(10-10) NiPdF6 surface (No. 148), 5.7 Å thick | DFT-PBEsol | γ_surf 0.9 J/m2
W2Mo (I4/mmm), (001) surface, 9.4 Å film | DFT-PBEsol | γ_surf 4.3 J/m2